SrTiO3 perovskite with 1 Ca on Ti sites and 1 oxygen vacancy per 4 f.u. (lowest arrangement found, stress-free, space group Cm, pseudocubic axes a ≤ b ≤ c) was studied in PBEsol (remark: the same calculation in r2SCAN+rVV10 missed its lab check; the perovskite cell is partly reconstructed; the cell is polar, so this may be a frozen ferroelectric's response; omits the quantum motion that keeps real SrTiO3 non-polar), where its soft phonon frequency for polarization along a equals 144 1/cm, its soft TO mode frequency for E ∥ b equals 123 1/cm, its soft TO mode frequency for E ∥ c equals 187 1/cm, its ratio of the soft-mode dielectric strength to the ionic permittivity along a equals 0.15, its soft-mode dielectric strength normalised to the sum over all polar phonons (E ∥ b) equals 0.35 and its c-axis soft-mode contribution normalized to the c-axis ionic dielectric constant equals 0.13.